First-principles data

When the band of the O-H stretch of hydrogen-bonded OH bonded to Si (one mode per cell) at the reacting site after the step Hf-O-H* + Ti(OMe)4 → Hf-O-Ti(OMe)3* + MeOH (earlier: HfCl4 binds at O-H and loses Cl as HCl, then H2O replaces the grafted group's Cl with OH, releasing HCl (three times)) on (101) surface of α-cristobalite SiO2 with 4.9 Q³ silanols/nm² (in-plane cell area of 1.6 nm²) is calculated with rev-vdW-DF2 (remark: the product may have lower forms), the avg. bond length (stretching bonds) is 1.009 Å.
When a C atom (bonded to H, O and 2 C) of intact adsorbed iPrOH on hydroxylated wurtzite ZnO(0001), with 5.6 bridging OH per nm² (coverage 0.92 per nm²) is calculated with PBEsol ΔSCF on r²SCAN+rVV10 geometries (remark: not checked against measurements; the slab has an unscreened polarization field; at best metastable, as a reacted form is lower; a bond of the surface opens), the carbon 1s core-level binding-energy shift relative to carbon bonded to H, O and 2 carbon in gaseous 2-propanol is -2.25 eV.
When the etch step CF3I(g) → CF3 (on 1 In) + I (on 1 P) (CF3I breaking its C-I bond) on pristine InP(110) surface (surface area of 1.47 nm² per cell) is calculated with RPBE//r²SCAN+rVV10 (remark: not checked against measurements), the E(TS) − E(adsorbed state) is 1.01 eV, the E_TS relative to the separated reactants is 0.99 eV and the reverse activation energy is 0.88 eV.
When an O atom (bonded to 3 Ga; 2.68 Å from the defect) at an O vacancy holding one H (charge -1; as H on metal; the missing O was bonded to 2 Ga and 1 Zn; nearest metals Ga at 1.6 Å, Zn at 1.8 Å, Ga at 3.1 Å, Zn at 3.4 Å and Ga at 3.5 Å) in amorphous Ga-Zn mixed oxide with a molar Ga-to-Zn ratio of 2:1 is calculated with LAK on r²SCAN geometries (remark: such values missed their lab check; a learned potential made the glass; metals trap two of the electrons), the nuclear quadrupole coupling constant C_Q of ¹⁷O is 5.52 MHz.